At the r²SCAN with HSE06 band edges level, Al on Mg's site in Mg6GeO8 in Fm-3m (remark: further charges may be stable) shows an unpaired electron number in the q = +1 state of 0.00 and an unpaired electron number in the q = 0 state of 1. According to r²SCAN with HSE06 band edges, Al incorporated on the Zr sublattice in Zr3SiO8 in I-42m (site 4d at 0 0.5 0.25) has an unpaired electron number in the q = +1 state of 0.00, an unpaired electron number in the q = 0 state of 1 and an unpaired electron number in the q = -1 state of 0.00. At the r²SCAN with HSE06 band edges level, W incorporated on the Ta sublattice in LiTa3O8 in C2/c (site 8f at 0.24 0.09 0.75) shows an unpaired electron number in the q = +1 state of 0.00, an unpaired electron number in the q = 0 state of 1 and an unpaired electron number in the q = -2 state of 1. According to r²SCAN with HSE06 band edges, Be incorporated on the B sublattice in Sr2B5O9(OH)·H2O in P1 (site 1a at 0.35 0.16 0.42) (remark: further charges may be stable) has an unpaired electron number in the q = 0 state of 1 and an unpaired electron number in the q = -1 state of 0.00.